Calculated properties

cubic SrRuO3 was studied in TPSS (remark: doubtful), where its DOS near EF (about ±0.2 eV) equals 0.363 states/eV per atom and its maximum atom-resolved spin moment equals 1.244 μB. As measured, SrRuO3 (perovskite, Pnma) has an ordered moment of 1.4 μB (for Ru, neutron diffraction).

orthorhombic FePt2Ni (space group Pmmm) was studied in optB88-vdW, where its DOS near EF (about ±0.2 eV) equals 1.092 states/eV per atom, its average vF equals 2.998 10⁵ m/s, its spin polarization around the Fermi energy equals -38.81 % and its maximum atom-resolved spin moment equals 2.966 μB.

Within vdW-DF-cx, tetragonal CaBSnN (space group P4/nmm) is found to have a DOS near EF (about ±0.2 eV) of 0.232 states/eV per atom.

cubic AuZnAl (space group F-43m) was studied in PBE, where its DOS near EF (about ±0.2 eV) equals 0.348 states/eV per atom, its average vF equals 11.78 10⁵ m/s, its Hill-averaged shear modulus GH equals 15.02 GPa, its E_VRH equals 42.72 GPa, its elastic stiffness c11 equals 104.8 GPa and its elastic stiffness c12 equals 85.20 GPa.

Within WC, CaBi2Pb (space group P4/mmm) is found to have a DOS near EF (about ±0.2 eV) of 0.584 states/eV per atom and an average vF of 6.821 10⁵ m/s.

4H-Ag (initialized in the P63/mmc phase) was studied in PBE, where its DOS near EF (about ±0.2 eV) equals 0.283 states/eV per atom.

Within PBEsol, orthorhombic In2Ga2SeTe3 (space group Pmm2) is found to have a DOS near EF (about ±0.2 eV) of 0.403 states/eV per atom.

hexagonal ReSbBr (space group P-6m2) was studied in LDA, where its DOS near EF (about ±0.2 eV) equals 1.097 states/eV per atom, its spin polarization around the Fermi energy equals 10.38 % and its maximum atom-resolved spin moment equals 0.559 μB.